Within PET-OMAD-S (machine-learned potential), monoclinic silica in P2_1/c (-2.4% biaxial strain in the (001) plane) is found to have an elastic strain energy of 1.909 meV/atom and an average in-plane stress (tensile positive) of -0.853 GPa.